First-principles data

Compound; Symmetry; Case; Theory; Remark; Result
MoNiSi; #216; cell parameters taken from NbNiSi; DFT (PBE); -; "near-Fermi-level density of states (DOS, window half-width ≈ 0.2 eV) 0.840 states/eV per atom; Fermi velocity averaged over the Fermi surface 1.877 10⁵ m/s; spin polarization near the Fermi level 27.18 %; maximum spin magnetic moment on a single atom 1.128 Bohr magnetons"
TaTiC2; #123; -; WC; -; "near-Fermi-level density of states (DOS, window half-width ≈ 0.2 eV) 0.296 states/eV per atom; Fermi velocity averaged over the Fermi surface 6.967 10⁵ m/s"
PdNiGeSi; #25; P = 4.5 GPa; DFT (PBE); -; "near-Fermi-level density of states (DOS, window half-width ≈ 0.2 eV) 0.308 states/eV per atom; Fermi velocity averaged over the Fermi surface 6.165 10⁵ m/s"
V2GeO; #65; P = 8 GPa; DFT (PBEsol); -; near-Fermi-level density of states (DOS, window half-width ≈ 0.2 eV) 0.626 states/eV per atom
L12 Pt3Sn; Pm-3m; at 7.5 GPa; DFT (PBEsol); -; "near-Fermi-level density of states (DOS, window half-width ≈ 0.2 eV) 0.294 states/eV per atom; Fermi velocity averaged over the Fermi surface 3.209 10⁵ m/s"
Heusler FeCo2Ge; #225; -; RPBE; doubtful; "near-Fermi-level density of states (DOS, window half-width ≈ 0.2 eV) 0.563 states/eV per atom; spin polarization near the Fermi level -32.90 %"
L21 Ni2MnSn; -; -1.6% equibiaxial strain in (111); DFT (LDA); -; "near-Fermi-level density of states (DOS, window half-width ≈ 0.2 eV) 0.693 states/eV per atom; Fermi velocity averaged over the Fermi surface 4.016 10⁵ m/s; spin polarization near the Fermi level -30.87 %; maximum spin magnetic moment on a single atom 3.161 Bohr magnetons; total energy per atom referenced to zero strain 7.217 meV per atom; ⟨σ∥⟩ (tension positive) -5.526 GPa"
GeSi7; #146; +0.8% equibiaxial strain in (0001); DFT (PBEsol); doubtful; near-Fermi-level density of states (DOS, window half-width ≈ 0.2 eV) 0.118 states/eV per atom